Calculated properties

S substituting for Al at the Σ5 (210)[001] symmetric tilt grain boundary in CsCl-type NiAl, 2.73 solute atoms per nm²
functional: r²SCAN
shortest S-Ni distance: 2.21 Å
Bader charge of the S solute: -0.81 e
expansion normal to the boundary, relative to the clean one: -0.03 Å

(110)-twinned MnP-type NiSi with Ni replaced by S at the twin boundary, 1.47 at/nm² of solute
functional: r²SCAN
shortest S-Ni distance: 2.24 Å
shortest S-Si distance: 2.25 Å
Bader charge of the S solute: -1.41 e
expansion normal to the boundary, relative to the clean one: 0.09 Å